{"compound": "ZrSSe", "system": "freestanding sheet", "method": "DFT (PBE)", "remark": "doubtful", "electron affinity (EA) [eV]": 5.58}
{"compound": "ordered GeS0.5Se0.5", "system": "freestanding sheet, -1.2% in-plane biaxial strain", "method": "DFT-LDA", "electron affinity (EA) [eV]": 3.51}
{"compound": "ordered In0.5Ga0.5S", "system": "freestanding sheet", "method": "DFT (PBEsol)", "remark": "doubtful", "electron affinity (EA) [eV]": 4.24}
{"compound": "molybdenum disulfide (MoS2)", "system": "freestanding sheet, ε = +3% along the shortest lattice translation, zero transverse strain", "method": "HSE06 hybrid DFT", "electron affinity (EA) [eV]": 4.51}
{"compound": "GST124 (GeSb2Te4)", "system": "freestanding sheet", "method": "DFT-LDA", "remark": "doubtful", "electron affinity (EA) [eV]": 4.35}
{"compound": "GaSbSeTe2", "system": "freestanding sheet", "method": "HSE06@PBE", "remark": "doubtful", "electron affinity (EA) [eV]": 4.84}
{"compound": "lead(II) oxide (PbO)", "system": "freestanding sheet", "method": "MS2", "electron affinity (EA) [eV]": 2.01}
{"compound": "InGa5Te6", "system": "freestanding sheet, -2.4% in-plane biaxial strain", "method": "r2SCAN meta-GGA", "electron affinity (EA) [eV]": 3.40}
{"compound": "SnSb2Te4", "system": "freestanding sheet", "method": "HSE06@PBE", "electron affinity (EA) [eV]": 4.02}
{"compound": "AgCrP2Se6", "system": "freestanding sheet, uniaxially strained in-plane by +2.4%, normal to a shortest lattice vector", "method": "DFT (PBEsol)", "electron affinity (EA) [eV]": 4.52}
{"compound": "ordered GeSe0.25S1.75", "system": "freestanding sheet, cell parameters taken from Sn4SeS7", "method": "r2SCAN meta-GGA", "remark": "doubtful", "electron affinity (EA) [eV]": 5.95}
{"compound": "SbInSe2Te", "system": "sheet, +1% biaxial strain in its plane", "method": "PBE+D3", "electron affinity (EA) [eV]": 5.04}
{"compound": "CdSnBr6", "system": "freestanding sheet, cell parameters taken from ZnSnBr6", "method": "HSE06 hybrid DFT", "electron affinity (EA) [eV]": 4.92}
{"compound": "ordered SiNCl0.75Br0.25", "system": "freestanding sheet", "method": "HSE06 hybrid DFT", "remark": "doubtful", "electron affinity (EA) [eV]": 3.11}
{"compound": "BaPbSn2F8", "system": "freestanding sheet, +1.5% in-plane biaxial strain", "method": "DFT (PBE)", "electron affinity (EA) [eV]": 1.67}
{"compound": "GeBi2Te4", "system": "freestanding sheet, +0.8% in-plane biaxial strain", "method": "optB88-vdW", "remark": "doubtful", "electron affinity (EA) [eV]": 5.12}
{"compound": "tin(II) iodide (SnI2)", "system": "freestanding sheet, cell parameters taken from GeI2", "method": "DFT-LDA", "electron affinity (EA) [eV]": 3.28}
{"compound": "MoSe2", "system": "sheet, -0.5% biaxial strain in its plane", "method": "HSE06@PBE", "electron affinity (EA) [eV]": 3.40}
{"compound": "Hf3S5Te", "system": "sheet", "method": "DFT (PBEsol)", "electron affinity (EA) [eV]": 4.97}
{"compound": "WMoS4", "system": "sheet, +1.5% biaxial strain in its plane", "method": "DFT-LDA", "electron affinity (EA) [eV]": 4.41}
{"compound": "ordered Mo0.25W0.75S0.5Se1.5", "system": "freestanding sheet, -1.5% in-plane biaxial strain", "method": "DFT (PBE)", "remark": "doubtful", "electron affinity (EA) [eV]": 3.47}
{"compound": "arsenic triselenide (As2Se3)", "system": "freestanding sheet", "method": "DFT (PBE)", "electron affinity (EA) [eV]": 3.77}
{"compound": "CdPb5O6", "system": "freestanding sheet", "method": "DFT (PBE)", "remark": "doubtful", "electron affinity (EA) [eV]": 2.27}
{"compound": "copper indium diselenide (CuInSe2)", "system": "freestanding sheet", "method": "SCAN", "electron affinity (EA) [eV]": 4.04}